First-principles data

[DFT (r2SCAN)] GeP (space group C2/m): bulk modulus = 18 GPa
[DFT (PBE)] MoLa2O6 (space group I-42m): net magnetization = 0.00 μB per atom
[DFT (r2SCAN)] Ni3U2Si6 (space group Cmmm): site magnetic moment (max.) = 2.20 μB, net magnetization = 0.00 T, absolute DOS spin polarization at E_F = 0.0 %, energetic preference for ferromagnetism over the lowest-lying alternative ordering = -60 meV per magnetic atom
[r²SCAN+D4] BiAgP2S6 (space group P-1): net magnetization = 0.00 μB per atom
[r²SCAN+D4] Sc2Pt3S6 (space group C2/m): volume per atom = 19.6 A^3/atom
[DFT (r2SCAN)] HfMgH6 (space group R3): net magnetization = 0.00 μB per atom
[hybrid DFT (HSE06)] ScCuKSe3 (space group Cmcm): theoretical bandgap = 0.00 eV
[hybrid DFT (HSE06)] Ba3SiO5 (space group P-43m): net magnetization = 0.00 μB per atom